Simulation summary

Formula & Symmetry & Functional & Result \\
\hline
YTaO$_4$(010) on a BaS$_3$(101) substrate & - & r²SCAN+rVV10 & work of separation 0.576 J/m²; shortest distance across 2.76 Å; interface dipole 0.611 eV \\
monoclinic Hf$_3$ZrO$_8$ (120) surface & P2, no. 3 & r2SCAN & surface energy 1.59 J/m² \\
HfS$_2$(0001) on a HfSiO$_4$(101) substrate & - & r²SCAN+rVV10 & work of separation 0.504 J/m²; shortest distance across 2.76 Å; interface dipole -0.537 eV \\
orthorhombic Sc$_3$SbTe$_2$ & Immm, no. 71 & r²SCAN+rVV10 & density 5.62 g/cm³; energy above competing phases 42 meV/atom; cohesive energy 4.68 eV/atom; states at Fermi level 0.62 per eV per atom \\